{"formula": "V2GaC MAX phase", "xc": "r²SCAN", "elastic shear modulus [GPa]": 133, "Young modulus [GPa]": 322}
{"formula": "Mg2ZnO3", "sg": "#164", "case": "temperature: 300", "xc": "Boltzmann equation in PET-MAD, on a structure that the potential relaxed and DFT didn't", "κ_C/(κ_P + κ_C) at 300 K (phonon BTE, ML potential) [%]": 4.66, "4-phonon scattering normalised by total scattering for heat-transporting modes at 300 K (phonon Boltzmann equation, MLFF) [%]": 6.9, "mean free path above which phonons carry half of the heat at 300 K (Boltzmann transport, machine-learned potential) [nm]": 11.0, "a-axis lattice thermal conductivity at 300 K (BTE, machine-learned potential) [W m-1 K-1]": 13.35, "MLIP-based phonon thermal conductivity in the b direction at 300 K from Boltzmann transport theory [W m-1 K-1]": 13.35, "lattice contribution to the c-axis thermal conductivity at 300 K from Boltzmann transport theory with a machine learning potential (MLP) [W m-1 K-1]": 9.31}
{"formula": "LiMgIrSn", "sg": "#216", "xc": "r2SCAN+rVV10", "absolute reflectance anisotropy between polarizations at 633 nm [points]": 0, "a* − b*": -2.0}
{"formula": "Mg8Cu2AgIn3", "sg": "P4/mmm", "case": "pair: In Mg", "xc": "a learned potential, in random cells that it relaxed and DFT didn't", "ordering energy from a machine-learning potential, with cells relaxed by the potential rather than by DFT [meV/atom]": 25}
{"formula": "cinnabar-type HgSe", "xc": "PBEsol, with HSE06's band energies", "momentum scattering time of holes [fs]": 8, "hole mobility μ_h along the tetragonal, trigonal or hexagonal c axis [cm²/Vs]": 3, "μ_h (best axis, full matrix elements) [cm²/Vs]": 10, "magnitude of the Seebeck coefficient at a hole concentration of 10¹⁸ cm⁻³ in that model [uV/K]": 660, "HSE06 valence-band density-of-states mass [m0]": 3.52, "p-type weighted mobility μ_p(m_d*/m_0)^(3/2) [cm²/Vs]": 51}
{"formula": "Cs2CuTaSe4", "sg": "#70", "xc": "r²SCAN", "total magnetic moment per atom [Bohr magnetons per atom]": 0.00}
{"formula": "BaTb2PdO5", "sg": "Pnma", "xc": "GGA-PBEsol", "density [g/cm3]": 8.34}
{"formula": "K2ZnGeS4", "sg": "#121", "case": "temperature: 300", "xc": "r²SCAN", "phonon thermal conductivity κ_ph in the direction where it is highest, from the Boltzmann equation with r2SCAN at 300 K [W m-1 K-1]": 4.76, "mean κ_lat at 300 K with no phonon–isotope scattering (r2SCAN phonon BTE) [W m-1 K-1]": 2.59, "Γ_4ph/Γ_total of heat-carrying phonons at 300 K (r2SCAN, BTE) [%]": 14.0, "MFP below which phonons contribute 50% of κ_lat at 300 K (r²SCAN, BTE) [nm]": 12.7, "r2SCAN phonon thermal conductivity in the a direction at 300 K from Boltzmann transport theory [W m-1 K-1]": 1.45, "component of the lattice thermal conductivity tensor along b at 300 K (DFT-r2SCAN, BTE) [W m-1 K-1]": 1.45}
{"formula": "HfGeMoN4", "sg": "C2221", "xc": "a learned potential, harmonic, on a structure that the potential relaxed and DFT didn't", "lowest Γ-point optical phonon frequency from a machine-learned potential (negative if imaginary) [cm⁻¹]": 84, "highest Γ-point phonon frequency without LO-TO splitting (machine-learning potential) [cm⁻¹]": 856, "lowest phonon frequency at cell-doubling wavevectors from a machine-learning potential (negative if imaginary) [cm⁻¹]": 62, "largest imaginary phonon frequency from a machine-learning potential (given as negative, 0 if none) [cm⁻¹]": 0, "maximum phonon frequency (machine-learning potential) [cm⁻¹]": 856, "mean phonon frequency ⟨ω⟩ (MLIP) [cm⁻¹]": 408}
{"formula": "sulvanite-type Cu3VTe4", "case": "temperature: 600, bands: hse06, carriers: electrons, doping: 19", "xc": "AMSET without the carriers' screening of phonons (r2SCAN's bands fitted to HSE06's, with spin-orbit coupling)", "μ_e (AMSET, 600 K) [cm²/Vs]": 29, "electron mobility μ_e at 600 K along the second-highest-mobility axis (AMSET) [cm²/Vs]": 29, "ratio of POP to total scattering rate for electrons in the pristine crystal at T = 600 K [%]": 90, "inverse electron lifetime due to polar phonons in the impurity-free crystal at 600 K [per ps]": 42.0, "electron drift mobility μ computed using AMSET at a carrier density of 10¹⁹ cm⁻³ and 600 K [cm²/Vs]": 20, "electrical conductivity σ calculated with AMSET for 10¹⁹ cm⁻³ electron doping at 600 K [S/cm]": 32}
{"formula": "OsSi2", "sg": "#12", "xc": "PBEsol, from the Fermi surface", "mean free-carrier plasma frequency ω_pl [eV]": 1.57}
{"formula": "CaGa2Si2As2", "sg": "#166", "case": "temperature: 300", "xc": "r²SCAN", "c-axis κ_lat at 300 K from first-principles Boltzmann transport (r²SCAN) [W m-1 K-1]": 9.69}